Computed values

pristine monoclinic ZrO2(-111), surface Zr atom (bonded to 6 O, and to O of the adsorbate; 1.3 Å below the adsorbate-free surface's top heavy atom) beside intact adsorbed EtCOOH, surface concentration Γ = 0.75 nm⁻² by r2SCAN on r2SCAN+rVV10 geometries (remark: at best metastable, as a reacted form is lower; a bond of the surface opens) → Zr Bader charge (ground state) 2.65 e, atoms-in-molecules (AIM) charge on Zr with the core vacancy present and its charge counted 2.71 e